Within PBEsol+D3, Zn substituting for Al (site 1 of 4) in Al7PSb6 (I-4m2) (1 in 14) (remark: doubtful) is found to have a net spin moment of the cell of 0.247 μB and a largest spin moment on one atom of 0.027 μB.

Within r2SCAN, a P-on-O substitution (site 6 of 8) in GaO₈V₃ (P1) (on 1 of 24 sublattice sites) is found to have a net spin moment of the cell of 5 μB.

A neutral Mg vacancy in Ba2MgSeO6 (Fm-3m) (40-atom cell) was studied in r2SCAN (remark: doubtful: the moment doesn't fit the electron count, so bands are partly filled on this k-mesh), where its net spin moment of the cell equals 1.423 μB and its largest spin moment on one atom equals 0.094 μB.

A B-on-C substitution (site 2 of 2) in CCaCsFO₃ (P6̄2m) (on 1 of 6 sublattice sites) was studied in PBEsol (remark: doubtful: the moment doesn't fit the electron count, so bands are partly filled on this k-mesh), where its net spin moment of the cell equals 0.810 μB and its largest spin moment on one atom equals 0.097 μB.

A neutral vanadium monovacancy in HfO₁₀V₂W (P4) (28-atom supercell) was studied in PBEsol, where its net spin moment of the cell equals 1 μB and its largest spin moment on one atom equals 0.150 μB.

Within r2SCAN, a neutral Se-on-Ag antisite in AgF₅Se (Cc) (28-atom supercell) is found to have a net spin moment of the cell of 3 μB and a largest spin moment on one atom of 1.718 μB.

Within LDA, a neutral Li vacancy in a sheet of LiSnBr3 (20-atom cell) (remark: doubtful: the moment doesn't fit the electron count, so bands are partly filled on this k-mesh) is found to have a net spin moment of the cell of 0.542 μB and a largest spin moment on one atom of 0.091 μB.

Within N12, a neutral H interstitial in ordered Ga₀.₅Al₀.₅P₀.₈₇₅As₀.₁₂₅ (P1) (32-atom supercell) (remark: doubtful) is found to have a net spin moment of the cell of 0.070 μB and a largest spin moment on one atom of 0.009 μB.

Within PBEsol+D3, a neutral Ga monovacancy (next to 1 Ga and 3 P) in AsGa₃P₂ (C2/m) (36-atom supercell) (remark: doubtful) is found to have a net spin moment of the cell of 0.318 μB and a largest spin moment on one atom of 0.035 μB.

Within r2SCAN+rVV10, a neutral vanadium monovacancy in orthorhombic perovskite O₃ScV (40-atom supercell) is found to have a net spin moment of the cell of 11 μB and a largest spin moment on one atom of 1.570 μB.

Within r2SCAN, an Au-on-Ga substitution in α-silver gallium oxide (R3̄m) (on 1 of 7 sublattice sites) is found to have a net spin moment of the cell of 2 μB and a largest spin moment on one atom of 0.854 μB.

Within r2SCAN+rVV10, Au substituting for S (site 2 of 3) in V5S8 (C2/m) (1 in 16) is found to have a net spin moment of the cell of 19 μB and a largest spin moment on one atom of 2.000 μB.